First-principles data

Q: What does MACE-MPA-0 (machine-learned potential) give for the (001) face of monoclinic scandium sulfide (Sc₅S₂) [C2/c, No. 15] (6.2 Å film)?
A: The surface energy σ is 1.08 J/m².

Task: estimate the r2SCAN+rVV10 result for MgNi [P63/mmc].
Answer: average DOS within approximately ±0.4 eV of the Fermi level 0.720 states/eV per atom

Q: What does r2SCAN-L give for Cr3Si-type Nb₃Pt?
A: The average DOS within approximately ±0.4 eV of the Fermi level is 1.113 states/eV per atom.

Task: estimate the OFR2 result for tetragonal K₃Rb₂AuO₂Te [P4̄m2, No. 115].
Answer: E_mix (ref. K₅AuO₂Te and Rb₅AuO₂Te, both P4/mmm) 10.27 meV per atom

Task: estimate the MACE-MPA-0 (machine-learned potential) result for an Oᵢ⁰ center in rhombohedral SrAsH [R3m, No. 160] (48-atom cell, from the pure elements).
Answer: energy of formation -2.46 eV

Task: estimate the HSE06 result for CsPb2F5 [I4/mmm].
Answer: lattice constant a 4.762 Å, lattice parameter c 14.70 Å, ρ 6.399 g/cc, mean nearest-neighbor separation 2.457 Å and minimum atomic pair distance r_min 2.315 Å

Q: What does GFN1-xTB (tight binding) give for monoclinic ordered In₀.₃Ga₀.₅Al₀.₂P₀.₆As₀.₄ [C2, No. 5]?
A: The volume is 23.3 Å³/atom.

Task: estimate the SevenNet-l3i5 (machine-learned potential) result for a Ga_Sc⁰ center in cubic scandium gallium oxide (Sc₆Ga₂O) [Fm3̄m, No. 225] (36-atom cell, from the pure elements).
Answer: energy of formation -0.24 eV

Task: estimate the r²SCAN result for the (010) surface of CuCdGaS3 [Cm] (3.8 Å film).
Answer: VBM depth below vacuum 5.39 eV

Task: estimate the PBEsol result for the (11-20) surface of SrAgCu2 [R3m] (8.6 Å film).
Answer: surface energy σ 0.95 J/m²

Q: What does r²SCAN give for cubic Y-Pd-Ag compound Y₂PdAg [Fm3̄m, No. 225]?
A: The ΔHf is -0.61 eV per atom.

Task: estimate the r2SCAN+SOC result for InSn [Pmmn] (remark: doubtful: it relaxed to a cell whose proportions differ from the given one's by over 8%).
Answer: ΔHf 0.12 eV per atom

Task: estimate the PBEsol result for Nb substituting for Zr in ScZr4 [C2/m] (1 in 24).
Answer: average DOS within approximately ±0.4 eV of the Fermi level 1.397 states/eV per atom

Task: estimate the HISS result for V3Ag2 [I4/mmm].
Answer: average DOS within approximately ±0.2 eV of the Fermi level 0.502 states/eV per atom

Task: estimate the HSE12s result for the (11-20) surface of RbBrF2 [R-3m] (4.6 Å film).
Answer: VBM depth below vacuum 7.70 eV

Task: estimate the PBEsol result for Fe6Co6NiPt [Amm2].
Answer: volume 11.2 Å³/atom